Simulation summary

| Formula | Symmetry | Method | Result |
|---|---|---|---|
| trigonal PtS6SnTi | P3m1, trigonal | rev-vdW-DF2 | formation enthalpy -0.80 eV atom⁻¹ |
| MgAg2GeSe4 | C2 | GGA-PBEsol | median photon energy of the optical transitions 3.659 eV |
| tetragonal Fe3Ta2Ti | P4/mmm, tetragonal | GGA-PBEsol | formation enthalpy -0.27 eV atom⁻¹ |
| tetragonal Au2IrMg3 | P4/mmm, tetragonal | GGA-PBEsol | lowest optical-branch frequency at the BZ center (negative for an imaginary mode) 60.58 cm⁻¹ |